First-principles data

## ordered Sn₀.₅Ge₀.₅S₀.₂₅Se₀.₇₅ in Pm, (001) in-plane biaxial strain of +1%
rev-vdW-DF2 results
calculated bandgap: 0.80 eV